Calculated properties

crystal & space group & functional & calculated band gap [eV] \\
\hline
Cu2MgSiSe2S2 & Fmm2, no. 42 & HSE06 & 2.42 \\
Mg2CdWN4 & Pmn2_1, no. 31 & r²SCAN & 2.88 \\
CuSc5S4 & C2/m, no. 12 & r²SCAN & 0.00 \\
W2MoTe2Se2S2 & P3m1 & HSE06 & 0.13 \\
K2Zn3AlF12 & R-3m, no. 166 & HSE06 & 0.00 \\
Sc2PdPt & Fm-3m, no. 225 & r²SCAN & 0.00 \\
MgHf2Zr2 & C2/c, no. 15 & r²SCAN & 0.00 \\
Sr2RhRuO8 & P1, no. 1 & HSE06 & 1.43 \\
KMn2PdBr8 & P-1, no. 2 & r2SCAN+U+rVV10 & 0.60 \\
La2Zr2O7 (lanthanum zirconate) & Fd-3m, no. 227 & GW (G0W0@r2SCAN) & 6.02 \\
Sr2HfS4 & Pbam, no. 55 & HSE06 & 2.39 \\
Sr8As5I & I-4, no. 82 & HSE06 & 2.13 \\